Computed values

Compound  Space group  Functional  Volume [Å³/atom]
La4Co2Zn2Cd  P2/m, monoclinic  r2SCAN  24.1